Computed values

When IrSi(011) (Si termination, axes b < a < c) with a CO adlayer (slab cell with a surface area of 1.57 nm²) is calculated with rev-vdW-DF2 (remark: not checked against measurements), the average chemisorption or physisorption energy per adsorbate at 0.6 per nm², negative if bound is -1.51 eV, the average chemisorption or physisorption energy per adsorbate at 2.5 per nm², negative if bound is -1.44 eV, the average chemisorption or physisorption energy per adsorbate at 5.1 per nm², negative if bound is -1.44 eV, the average chemisorption or physisorption energy per adsorbate at 10.2 per nm², negative if bound is -1.09 eV and the average chemisorption or physisorption energy per adsorbate at 12.7 per nm², negative if bound is -0.83 eV.

We ran RPBE//rev-vdW-DF2 on an adlayer of PF3 on Ir(111) (1.03 nm² cell) and found that its average chemisorption or physisorption energy per adsorbate at 1.0 per nm², negative if bound is -1.33 eV, its average chemisorption or physisorption energy per adsorbate at 1.9 per nm², negative if bound is -1.32 eV, its average chemisorption or physisorption energy per adsorbate at 2.9 per nm², negative if bound is -1.31 eV, its average chemisorption or physisorption energy per adsorbate at 3.9 per nm², negative if bound is -1.33 eV, its average chemisorption or physisorption energy per adsorbate at 4.8 per nm², negative if bound is -0.95 eV and its average chemisorption or physisorption energy per adsorbate at 5.8 per nm², negative if bound is -0.60 eV.

We ran r2SCAN+rVV10//rev-vdW-DF2 on CH$_3$ adlayer on the Rh(211) surface (slab cell with a surface area of 1.07 nm²) (remark: the slab's lower magnetic state isn't used) and found that its average chemisorption or physisorption energy per adsorbate at 10.3 per nm², negative if bound is -1.79 eV.

When a layer of adsorbed CH$_3$ on N-terminated ε-TaN(10$\bar{1}$1) (slab cell with a surface area of 1.12 nm²) is calculated with rev-vdW-DF2 (remark: not checked against measurements; a forced packing, past saturation), the average chemisorption or physisorption energy per adsorbate at 11.6 per nm², negative if bound is -1.85 eV, the average chemisorption or physisorption energy per adsorbate at 12.5 per nm², negative if bound is -1.62 eV and the average chemisorption or physisorption energy per adsorbate at 13.4 per nm², negative if bound is -1.36 eV.